Computed values

At the WC level, Pt2PdNi4 [C2/m] (no spin) (remark: doubtful: it includes the strain energy of another functional's geometry) shows a ΔE relative to the ferromagnetic (FM) start of 57.78 meV per Ni atom.
According to DFT (LDA), Ni2Pd8Ga [C2/m] (no spin) (remark: doubtful: it includes the strain energy of another functional's geometry) has a ΔE relative to the ferromagnetic (FM) start of 22.05 meV per Ni atom.
At the optB86b-vdW+SOC level, Pt4NiAg [P4/mmm] (spins alternating (110) planes) (remark: doubtful: it includes the strain energy of another functional's geometry) shows a ΔE relative to the ferromagnetic (FM) start of 29.46 meV per Ni atom.
At the DFT (LDA) level, Ag2NiGeSe4 [I-4] (spins alternating (001) planes) (remark: doubtful: it includes the strain energy of another functional's geometry) shows a ΔE relative to the ferromagnetic (FM) start of -1.82 meV per Ni atom.
According to AM05, Pt2NiZn [I4/mmm] (no spin) (remark: doubtful: it includes the strain energy of another functional's geometry) has a ΔE relative to the ferromagnetic (FM) start of 18.10 meV per Ni atom.
According to DFT-r2SCAN, Sr2NiO4 [I4/mmm] (spins alternating (101) planes) (remark: doubtful: it includes the strain energy of another functional's geometry) has a ΔE relative to the ferromagnetic (FM) start of -0.99 meV per Ni atom.
At the HISS level, K2NiPbO4 [P2/m] (spins alternating (001) planes) (remark: doubtful: it includes the strain energy of another functional's geometry) shows a ΔE relative to the ferromagnetic (FM) start of 0.27 meV per Ni atom.
At the BLYP level, Au3Ni5 [I-4m2] (no spin) (remark: doubtful: it includes the strain energy of another functional's geometry) shows a ΔE relative to the ferromagnetic (FM) start of 37.77 meV per Ni atom.
According to MS1, CsNiO2 [Cmcm] (no spin) has a ΔE relative to the ferromagnetic (FM) start of 211.8 meV per Ni atom.
At the DFT-HSE06 level, LaNi2S4 [I41/a] (spins alternating (001) planes) (remark: doubtful: the cells may differ in a second way, such as a distortion that only some of them made, so their differences needn't come from the stated change) shows a ΔE relative to the ferromagnetic (FM) start of -123.4 meV per Ni atom.
At the mBEEF level, MgPt2Ni [P4/mmm] (no spin) (remark: doubtful: it includes the strain energy of another functional's geometry) shows a ΔE relative to the ferromagnetic (FM) start of 119.6 meV per Ni atom.
According to DFT-PBEsol, Pt5Ni [P4/mmm] (spins alternating (100) planes) (remark: doubtful: differences from other cells or methods may come from unequal k-meshes, smearings or other settings) has a ΔE relative to the ferromagnetic (FM) start of -22.34 meV per Ni atom.
At the r²SCAN-L level, PtNi4Zn [Cmmm] (no spin) (remark: doubtful: it includes the strain energy of another functional's geometry) shows a ΔE relative to the ferromagnetic (FM) start of 32.20 meV per Ni atom.
At the PBEsol+SOC level, 2H-CsNiF3 (spins alternating (0001) planes) (remark: doubtful: it includes the strain energy of another functional's geometry) shows a ΔE relative to the ferromagnetic (FM) start of 19.75 meV per Ni atom.
According to BEEF-vdW, PtNi [R-3m] (spins alternating (10-11) planes) (remark: doubtful: it includes the strain energy of another functional's geometry) has a ΔE relative to the ferromagnetic (FM) start of 80.36 meV per Ni atom.
At the DFT-HSE06 level, Pt4Ni3Sn [I4/mmm] (spins alternating (100) planes) (remark: doubtful: it includes the strain energy of another functional's geometry) shows a ΔE relative to the ferromagnetic (FM) start of 93.61 meV per Ni atom.